DFT results

Compound & Symmetry & Case & Functional & Result \\
\hline
Au$_3$Sr(11$\bar{2}$0) surface & R$\bar{3}$m, rhombohedral & 11.7 Å thick film & PBEsol & density of states within about 0.2 eV of the Fermi energy 0.369 states/eV per atom \\
Al$_3$NiPt & P3m1, trigonal & iridium substituting for platinum, sublattice concentration 1/6 & PET-OMat-S (machine-learned potential) & substitution energy E$_{sub}$ 0.4 eV \\